Compound, Case, Functional, Remark, Adsorption energy (negative if bound) [eV]
WCp2H2 adsorbed on α-cristobalite SiO2(101) with 4.9 single silanols per nm², "undissociated, 0.61 molecules/nm²", ωB97M-V//r2SCAN+rVV10, the same calculation in r2SCAN+rVV10 missed its lab check, -1.16